| Formula | Space group | System | Theory | Result |
|---|---|---|---|---|
| rhombohedral Al1 Fe4 Ge2 V1 | R-3m | lattice parameters set to VFe4AlSi2 values | r²SCAN | lowest zone-center optical phonon frequency (negative if imaginary) 187.9 cm⁻¹ |
| monoclinic Br1 Cl2 In1 | C2/m | [010], [001] shear strain component = +3% | r2SCAN+D3(BJ) | lowest zone-center optical phonon frequency (negative if imaginary) 56.52 cm⁻¹ |
| orthorhombic Mg1 Te3 Zn2 | Imm2 | - | GGA-PBEsol | lowest zone-center optical phonon frequency (negative if imaginary) 48.75 cm⁻¹ |
| hexagonal B1 Ga1 Ti1 | P-6m2 | +0.5% equibiaxial strain in (0001) | r²SCAN | lowest zone-center optical phonon frequency (negative if imaginary) 95.44 cm⁻¹ |
| tetragonal Ca3 Eu1 Zn2 | P4mm | - | r²SCAN | lowest zone-center optical phonon frequency (negative if imaginary) 44.53 cm⁻¹ |
| cubic Cd2 Ge1 | Fm-3m | - | WC | lowest zone-center optical phonon frequency (negative if imaginary) 109.9 cm⁻¹ |
| tetragonal Ni1 Ta1 | P4/mmm | - | LDA | lowest zone-center optical phonon frequency (negative if imaginary) 177.2 cm⁻¹ |
| orthorhombic lithium stannate | Cmmm | +1.2% uniaxial deformation along [100] | LDA | lowest zone-center optical phonon frequency (negative if imaginary) 220.2 cm⁻¹ |
| cubic Ir1 Ti3 | Fm-3m | - | HSE12s | lowest zone-center optical phonon frequency (negative if imaginary) 175.4 cm⁻¹ |
| monoclinic Au2 Cu1 Sn1 | Pm | - | MACE-MPA-0 (machine-learned potential) | lowest zone-center optical phonon frequency (negative if imaginary) 39.45 cm⁻¹ |
| rhombohedral ordered In0.6Ga0.2Al0.2N | R3m | - | r²SCAN | lowest zone-center optical phonon frequency (negative if imaginary) 58.56 cm⁻¹ |
| rhombohedral ordered Cd0.25Zn0.75Se0.75Te0.25 | R3m | - | Stillinger-Weber (force field) | lowest zone-center optical phonon frequency (negative if imaginary) 45.02 cm⁻¹ |
| orthorhombic Al3 As6 Ga1 In2 | C222 | - | GGA-PBEsol | lowest zone-center optical phonon frequency (negative if imaginary) 56.03 cm⁻¹; mean phonon thermal conductivity κ_ph at a temperature of 300 K 16.82 W/(m K); average lattice thermal conductivity of the isotopically pure crystal at 300 K 16.88 W/(m K) |
| tetragonal Al1 I4 Li1 Na2 | I4/mmm | - | HSE06 | lowest zone-center optical phonon frequency (negative if imaginary) -96.53 cm⁻¹ |
| trigonal Ag1 Ca1 Pd2 Zn2 | P-3m1 | - | LDA | lowest zone-center optical phonon frequency (negative if imaginary) 78.35 cm⁻¹ |
| rhombohedral ordered Cd0.6Hg0.4Se | R3m | - | vdW-DF3-opt2 | lowest zone-center optical phonon frequency (negative if imaginary) 16.64 cm⁻¹ |